Simulation summary

Crystal	Symmetry	Method	Result
tetragonal copper chromite	I41/amd	r²SCAN+U	free path beyond which half of the heat is carried at 300 K by the Boltzmann equation in r2SCAN+U 16.6 nm; share of the heat-carrying phonons' scattering that is by four-phonon collisions at 300 K by the Boltzmann equation in r2SCAN+U 15.2 %
ZnCrP2O7	P-1	r²SCAN+U	free path beyond which half of the heat is carried at 300 K by the Boltzmann equation in r2SCAN+U 9.8 nm; share of the heat-carrying phonons' scattering that is by four-phonon collisions at 300 K by the Boltzmann equation in r2SCAN+U 19.0 %; share of the lattice thermal conductivity in r2SCAN+U at 300 K that is left in grains of 50 nm 77 %